DFT results

Hf2CTe in R3m was studied in r2SCAN meta-GGA, where its interband ε2 (3 eV) equals 10 and its interband ε2 (5 eV) equals 12.

Sr2Ca2Ni3C5 in C2/m was studied in r2SCAN meta-GGA, where its interband ε2 (3 eV) equals 7.1 and its interband ε2 (5 eV) equals 3.7.

Within r2SCAN meta-GGA, SrAlSi in P-6m2 is found to have an interband ε2 (3 eV) of 11 and an interband ε2 (5 eV) of 6.2.

YAgIn in Pnma was studied in r2SCAN meta-GGA, where its interband ε2 (0.5 eV) equals 37, its interband ε2 (0.75 eV) equals 39, its interband ε2 (1 eV) equals 41, its interband ε2 (1.25 eV) equals 26, its interband ε2 (1.5 eV) equals 17 and its interband ε2 (2 eV) equals 9.9.

Within r²SCAN+rVV10, La4SiBiTe2 in P2/m is found to have an interband ε2 (0.5 eV) of 0.69, an interband ε2 (0.75 eV) of 0.29, an interband ε2 (1 eV) of 1.5, an interband ε2 (1.25 eV) of 6.0, an interband ε2 (1.5 eV) of 8.7 and an interband ε2 (2 eV) of 6.8.

Ca2Ru2GeSi in P4mm was studied in r2SCAN meta-GGA, where its interband ε2 (3 eV) equals 11 and its interband ε2 (5 eV) equals 8.4.

Ba2Au4In3Ge in P-4m2 was studied in r2SCAN meta-GGA, where its interband ε2 (0.5 eV) equals 79, its interband ε2 (0.75 eV) equals 55, its interband ε2 (1 eV) equals 37, its interband ε2 (1.25 eV) equals 32, its interband ε2 (1.5 eV) equals 25 and its interband ε2 (2 eV) equals 15.

Y6ZnSe3S2 in C2/m was studied in r2SCAN meta-GGA, where its interband ε2 (3 eV) equals 4.7 and its interband ε2 (5 eV) equals 4.7.